Simulation summary

crystal  space group  theory  result
tetragonal ScTiW2B6  #109  DFT (r2SCAN)  cell volume per atom 9.6 Å³ per atom
triclinic CoNbCl6  #1  r2SCAN+U+rVV10  calculated band gap 0.41 eV